DFT results

Formula, Case, Method, Remark, Reaction energy with each species adsorbed separately [eV]
bond scission in CH3OH* to give CH3* and OH* on Mo(321) with a pre-existing N(CH3)2 adlayer of density 3.6 nm⁻², 1.11 nm² surface supercell, rev-vdW-DF2, not checked against measurements, -2.18